First-principles data

Formula & Space group & System & Method & Result \\
\hline
hexagonal LaTiGe₃ & P6₃/mmc, no. 194 & - & r2SCAN & room-temperature resistivity 28.8 uOhm cm \\
tetragonal KNa₂(BF₄)F₂ & I4̄m2, no. 119 & - & HSE06 & calculated band gap 7.86 eV \\
orthorhombic CaMoO₃ & Imma, no. 74 & - & PBEsol & total magnetic moment per atom 0.00 μ_B/atom \\
rhombohedral TaHSe₂ & R3m, no. 160 & - & optB86b-vdW & total magnetic moment per atom 0.00 μ_B/atom \\
NaBeF3 & P21 & - & r²SCAN+rVV10 & minimum optical phonon frequency at q = 0 73 cm-1; frequency of the highest optical mode at the Γ point (LO–TO splitting included) 1086 cm-1 \\
orthorhombic LuBiMoO₆ & Pca2₁, no. 29 & - & PBEsol & mass per unit volume 8.07 g cm⁻³ \\
Cd3I4Cl2 & Pmmn & - & HSE06 & calculated band gap 3.21 eV \\
tetragonal Cs₂VOF₅ & I4mm, no. 107 & gap: HSE06, wavelength: 589, thickness: 500 & PBEsol with independent particles and HSE06's gap, at 589 nm & index of refraction at λ = 589 nm (if hν is below the direct bandgap) 1.66; birefringence at 589 nm (if below the direct band gap) 0.130 \\
Mg6GeN2S & P4/mmm & - & HSE06 & formation enthalpy -0.75 eV atom⁻¹ \\
tetragonal CuBe₂GaSe₄ & I4̄, no. 82 & - & r2SCAN & me* 0.33 m_e \\
cubic La₃GaN & Pm3̄m, no. 221 & - & PBEsol & formation enthalpy -0.86 eV atom⁻¹ \\
trigonal BaPt₆B₄ & P3̄m1, no. 164 & - & r2SCAN & mass per unit volume 12.73 g cm⁻³; ΔE vs. competing phases 4 meV/atom; cohesion energy 6.04 eV atom⁻¹; N(EF) 0.28 per eV per atom \\